Simulation summary

When chlorine at the sulfur position in WS2 in P63/mmc (1 in 16) is calculated with PBE+D3(BJ) (remark: doubtful), the total magnetic moment per cell is 0.135 μ_B and the maximum local spin moment is 0.028 μ_B.
When a neutral gallium vacancy in ordered In0.25Ga0.25Al0.5N in Pmm2 (32-atom cell) is calculated with GGA-PBE, the total magnetic moment per cell is 3 μ_B and the maximum local spin moment is 0.440 μ_B.
When a neutral B vacancy in BP in P63/mmc (48-atom cell) is calculated with DFT-LDA (remark: doubtful: the moment doesn't fit the electron count, so bands are partly filled on this k-mesh), the total magnetic moment per cell is 2.243 μ_B and the maximum local spin moment is 0.233 μ_B.
When a neutral selenium antisite on the tungsten site (site 1 of 4) in ordered WS0.25Se1.75 in P3m1 (36-atom cell) is calculated with PBE+D3(BJ) (remark: doubtful), the total magnetic moment per cell is 0.368 μ_B and the maximum local spin moment is 0.112 μ_B.
We ran GGA-PBEsol on gallium at the zinc position (site 4 of 5) in ordered ZnS0.6Se0.4 in R3m (6.67% Ga) (remark: doubtful: the moment doesn't fit the electron count, so bands are partly filled on this k-mesh) and found that its total magnetic moment per cell is 0.875 μ_B and its maximum local spin moment is 0.212 μ_B.
We ran r²SCAN on a neutral carbon vacancy in lonsdaleite (C) (72-atom cell) (remark: doubtful) and found that its total magnetic moment per cell is 2 μ_B.
We ran GGA-PBEsol on Ga substituting for Si in HfCoNiSi2 in I-4m2 (1 in 10) (remark: doubtful) and found that its total magnetic moment per cell is 1.181 μ_B.
When scandium at the zirconium position in ordered Hf0.5Zr0.5O2 in P21 (1 in 4) is calculated with GGA-PBE (remark: doubtful: the moment doesn't fit the electron count, so bands are partly filled on this k-mesh), the total magnetic moment per cell is 0.609 μ_B and the maximum local spin moment is 0.095 μ_B.